{"compound": "a-SiO2 slab with 4.1 surface OH per nm²", "system": "HfI4 adsorbed on a full inhibitor layer of acetic acid (bound by AcOH + OH* → C2H3O2* + H2O; 3.4 per nm²), less one molecule per cell,, slab cell with a surface area of 1.45 nm²", "method": "r2SCAN+rVV10", "remark": "one patch of a glass that a learned potential made; the slab has a lower form", "shortest distance from the molecule's Hf to an inhibitor's O [Å]": 2.19, "height of the precursor's Hf above the undisturbed layer's top heavy atom [Å]": 0.0, "net Bader charge of the adsorbed molecule [e]": -0.02}
{"compound": "amorphous Al2O3 with 7.2 OH per nm²", "system": "tetrakis(dimethylamido)hafnium adsorbed on a full inhibitor layer of acetylacetone (enol) (bound by Hacac + OH* → C5H7O2* + H2O; 3.6 per nm²), 1.11 nm² cell", "method": "r2SCAN+rVV10", "remark": "one patch of a glass that a learned potential made; the slab has a lower form", "shortest distance from the molecule's Hf to an inhibitor's O [Å]": 2.30, "height of the precursor's Hf above the undisturbed layer's top heavy atom [Å]": 1.6, "net Bader charge of the adsorbed molecule [e]": 0.01}